DFT (PBEsol) gives Ag$_{2}$CuNi intermetallic (Cmmm) (superlattice with a 1 + 1 repeat) an average volume per atom of 13.7 Å³/atom.